gaseous P(vinyl)Cl2 / PBE0-D3(BJ) / P-C distance (centre to ligand) 1.803 Å / P-Cl distance (centre to ligand) 2.063 Å / intrinsic atomic orbital charge on the central P 0.68 e / Bader charge on the central P 1.66 e
gaseous PMe2(NHtBu), name: (tert-butylamino)dimethylphosphine / ωB97X-D3(BJ) / P-C distance (center to ligand) 1.834 Å / P-N distance 1.704 Å / C-P-C angle 98 degrees / smallest C-P-N angle 99 degrees / largest C-P-N angle 103 degrees